1. Ga₂Se₂Te (space group I4₁md, no. 109): r²SCAN lowest zone-center optical phonon frequency (negative if imaginary) 45.00 cm^-1, average ε_∞ 6.249, long-wavelength index of refraction (isotropic average) 2.500, refractive index difference n_e − n_o -0.095
2. ordered W₀.₇₅Mo₀.₂₅Se₂ (space group P-6m2, no. 187), (0001)-plane biaxial strain: +2.4%: rVV10 lowest zone-center optical phonon frequency (negative if imaginary) 14.21 cm^-1
3. LuAu4 (space group I4/mmm): PET-OMAD-S (machine-learned potential) lowest zone-center optical phonon frequency (negative if imaginary) -25.29 cm^-1
4. ZnInAlO₄ (space group Imma, no. 74): PBEsol lowest zone-center optical phonon frequency (negative if imaginary) 97.84 cm^-1, average ε_∞ 4.126, directionally averaged lattice thermal conductivity κ_L at 300 K 13.02 W m⁻¹ K⁻¹, Tr(κ_L)/3 at 300 K with zero isotopic mass variance 13.13 W m⁻¹ K⁻¹, long-wavelength index of refraction (isotropic average) 2.031
5. Ga₂At₃ (space group I4₁/amd, no. 141), (110)-plane biaxial strain: -1.5%: r²SCAN lowest zone-center optical phonon frequency (negative if imaginary) -44.76 cm^-1
6. TaRe₂MoP₄ (space group P3m1, no. 156): PBEsol lowest zone-center optical phonon frequency (negative if imaginary) 90.81 cm^-1
7. AlSiSe (space group R-3m): rev-vdW-DF2 lowest zone-center optical phonon frequency (negative if imaginary) 53.63 cm^-1
8. TaMoW₂ (space group Fm-3m, no. 225): optB88-vdW lowest zone-center optical phonon frequency (negative if imaginary) 161.8 cm^-1
9. copper zinc tin sulphide (space group I-42m, no. 121), uniaxial strain ε = +1.5% along [100]: PET-OMat-S (machine-learned potential) lowest zone-center optical phonon frequency (negative if imaginary) 72.54 cm^-1
10. TaNbCo₃Ag (space group R3m, no. 160): r²SCAN lowest zone-center optical phonon frequency (negative if imaginary) -98.95 cm^-1
11. MgAg₂SiSe₄ (space group I-42m, no. 121): PET-MAD-S 1.6 (machine-learned potential) lowest zone-center optical phonon frequency (negative if imaginary) 45.14 cm^-1
12. Cd₃Zn₃SeTe₅ (space group P3m1, no. 156), external pressure of 2 GPa: PBEsol lowest zone-center optical phonon frequency (negative if imaginary) 17.31 cm^-1
13. gadolinium orthoniobate (space group I4₁/amd, no. 141), lattice fixed to that of GdVO₄: HSE06 lowest zone-center optical phonon frequency (negative if imaginary) -75.40 cm^-1
14. W2NiAl3 (space group R-3m), -3% uniaxial strain along [0001]: HSE06 lowest zone-center optical phonon frequency (negative if imaginary) 116.9 cm^-1
15. FeAl₂Si (space group P6₃/mmc, no. 194): r²SCAN lowest zone-center optical phonon frequency (negative if imaginary) 155.4 cm^-1
16. BaSrZnN₂ (space group I4mm, no. 107): PBEsol lowest zone-center optical phonon frequency (negative if imaginary) 92.47 cm^-1, directionally averaged lattice thermal conductivity κ_L at 300 K 2.357 W m⁻¹ K⁻¹, κ_L (⊥ c, 300 K) 2.247 W m⁻¹ K⁻¹, κ_L along the c axis at 300 K 2.579 W m⁻¹ K⁻¹, Tr(κ_L)/3 at 300 K with zero isotopic mass variance 2.373 W m⁻¹ K⁻¹